Crystal  Space group  Theory  Mean electron mass [m_e]
AuInS2  R-3m  r2SCAN  0.22
C18H14N4OS  P21  r2SCAN+rVV10  15.00
Na4Cd3Se5  Pnma  r2SCAN+rVV10  0.18
TlAg2MoCl6  R-3  r2SCAN+U+rVV10  2.70
antiperovskite Sr3BiN  -  r2SCAN+rVV10  0.28
BiAl2Te4  P4/nnc  r2SCAN+rVV10  1.10
AgBi2S3Cl  P21/m  r2SCAN  0.34
RuSe2  Pa-3  r2SCAN  0.34
LiAgInF5  C2/c  r2SCAN  0.59
C12H10Cd2N16  P-1  r2SCAN+rVV10  41.00
C6H18Cl2O6P2Pd  Cc  r2SCAN+rVV10  13.00
Na3LaS3  R-3  r2SCAN+rVV10  1.40
FrGdZnS3  Cmcm  r2SCAN+rVV10  1.60
Rb2Zn2OS2  C2/m  r2SCAN  0.29
CsInSiO4  Imm2  r2SCAN  0.50
TlScSnS3  Cmcm  r2SCAN+rVV10  0.73
Hg6Ge2O7  C2/m  r2SCAN  1.20
FrRb2Au3  P4/mmm  r2SCAN  0.25
Zn4B6O13  I-43m  r2SCAN  0.66
KTlPdBr6  C2  r2SCAN+rVV10  0.76
Pb2HgO2Br2  C2/m  r2SCAN+rVV10  0.53
Pb3Y2Sn3S12  Pmc2_1  r2SCAN  0.40
Na3BN2  P21/c  r2SCAN  0.46
yttrium borate (YBO3)  Ama2  r2SCAN  0.61